DFT results

rev-vdW-DF2 on r²SCAN+rVV10 geometries predicts that Y adatom on a free-standing 1H-MoS2 monolayer with a nearest-neighbour S divacancy in the top layer (remark: not checked against measurements; the top is a crossing of two electronic states) has a penetration barrier from above, relative to the landing site of 4.91 eV and an E_a for penetration of the sheet from below, from the landing site of 3.08 eV.

HSE06+rVV10 on r²SCAN+rVV10 geometries predicts that one Ta atom on suspended single-layer 1T-PtS2 with a closest-spaced pair of V_S, one per face (remark: not checked against measurements; may not be converged; the empty opening is metastable; a trap on the path costs more to leave) has an activation energy for penetration of the sheet from the site where it lands of 0.47 eV.

rev-vdW-DF2 on r²SCAN+rVV10 geometries gives one Nb atom on suspended single-layer 1H-MoS2 with two adjacent S2 double vacancies, each an empty column (remark: not checked against measurements; a trap on the path costs more to leave; leaving the opening costs more) an activation energy for penetration of the sheet from the site where it lands of 2.13 eV.

r²SCAN+rVV10 gives Ga (single atom) / free-standing 1L h-BN with one V_N (remark: not checked against measurements) a penetration barrier from above, relative to the landing site of 3.39 eV and an E_a for penetration of the sheet from below, from the landing site of 3.39 eV.

RPBE on r²SCAN+rVV10 geometries predicts that one Ru atom on free-standing pristine monolayer 1H-WSe2, at 2% biaxial tension (remark: not checked against measurements; a trap on the path costs more to leave) has an activation energy for penetration of the sheet from the site where it lands of 0.96 eV.

HSE06+rVV10 on r²SCAN+rVV10 geometries predicts that one Fe atom on free-standing pristine monolayer 1H-MoTe2 (remark: not checked against measurements; a trap on the path costs more to leave; assumes that the spin changes freely) has an activation energy for penetration of the sheet from the site where it lands of 0.45 eV.

rev-vdW-DF2 on r²SCAN+rVV10 geometries predicts that free-standing monolayer 1H-MoS2 at 4% biaxial tension with two S vacancies, one in each face and as close as possible, plus one adsorbed Ni atom (remark: not checked against measurements; assumes that the spin changes freely; leaving the opening costs more) has an activation energy for penetration of the sheet from the site where it lands of 0.55 eV.

r²SCAN+rVV10 gives single Sb atom on freestanding monolayer 1H-WS2 with an O_S substitutional defect in the upper face (remark: not checked against measurements; assumes that the spin changes freely) a penetration barrier from above, relative to the landing site of 7.34 eV and an E_a for penetration of the sheet from below, from the landing site of 7.23 eV.

HSE06+rVV10 on r²SCAN+rVV10 geometries gives one Ti adatom on free-standing monolayer h-BN with a four-atom hole (one N and its three neighbours) whose 6 rim atoms are replaced by O (remark: not checked against measurements) an activation energy for penetration of the sheet from the site where it lands of 0.02 eV.

rev-vdW-DF2 on r²SCAN+rVV10 geometries predicts that one Pt adatom on free-standing monolayer h-BN with a four-atom hole (one N and its three neighbours) whose 6 rim atoms are replaced by O (remark: not checked against measurements) has an activation energy for penetration of the sheet from the site where it lands of 0.79 eV.

r²SCAN+rVV10 predicts that one Mo atom on a perfect, vacancy-free 1T-PtSe2 ML sheet (freestanding) (remark: not checked against measurements; a trap on the path costs more to leave) has an activation energy for penetration of the sheet from the site where it lands of 0.06 eV.

rev-vdW-DF2 on r²SCAN+rVV10 geometries gives In adatom on freestanding 1T-PtSe2 (monolayer) with an isolated Pt vacancy (remark: not checked against measurements; may not be converged; a trap on the path costs more to leave; from below, a trap on the path costs more to leave; leaving the opening costs more) a penetration barrier from above, relative to the landing site of 0.72 eV and an E_a for penetration of the sheet from below, from the landing site of 1.34 eV.